Calculated properties

compound & symmetry & theory & atomic volume [A^3/atom] \\
\hline
Fe13Co3 & P4/mmm & PET-OMat-S (machine-learned potential) & 11.5 \\